amorphous HfO2 with 6.7 OH per nm², reaction O-H* + GaCl3 → O-GaCl2* + HCl at a full inhibitor layer of aniline (bound by aniline + OH* → C6H6N* + H2O; 4.2 per nm²), 1.19 nm² cell
functional: r2SCAN+rVV10
remark: one patch of a glass that a learned potential made
Bader atomic charge of the O atom taking part in the reaction, at the transition state: -1.31 e
Bader atomic charge of the H atom taking part in the reaction, at the transition state: 0.39 e
Bader atomic charge of the Ga atom taking part in the reaction, at the transition state: 1.75 e
Bader atomic charge of the Cl atom taking part in the reaction, at the transition state: -0.38 e